DFT results

antiparallel bilayer of InSe in AbbA AccA stacking, anion positions in capital letters, lowest atomic plane first by optB86b-vdW (remark: not checked against measurements; sensitive to the choice of valence shells) => energy relative to AbbA BaaB stacking 87.58 meV per unit cell, distance from the top atomic plane of the lower layer to the bottom atomic plane of the upper layer 3.761 angstrom
a bilayer of GaSe-type In2SSe (Se-In-In-S from the bottom) on InSe in AbbA AccA stacking, sites lettered from the bottom, anions in capitals, strained to a common lattice by rev-vdW-DF2 (remark: not checked against measurements; sensitive to the choice of valence shells) => energy relative to AbbA BaaB stacking 81.00 meV per unit cell, distance from the top atomic plane of the lower layer to the bottom atomic plane of the upper layer 3.754 angstrom